Calculated properties

formula & system & method & remark & Cu 2p3/2 binding energy (referenced to the Fermi level, calibrated to one measured line) [eV] & Cu 2p3/2 relative binding energy (substrate line set to zero) [eV] \\
\hline
clean Cu(111) & surface Cu atom (bonded to 9 Cu, and to C of the adsorbate; 0.1 Å above the adsorbate-free surface's top heavy atom; one of 2 alike) beside the adsorbed product of the step RuCp2 → Ru(C5H5)* + C5H5*, surface coverage 1.14 nm⁻² & PBEsol ΔSCF on r2SCAN+rVV10 geometries & its lab check passed, but had no case like this; the product may have lower forms & 932.78 & -0.03 \\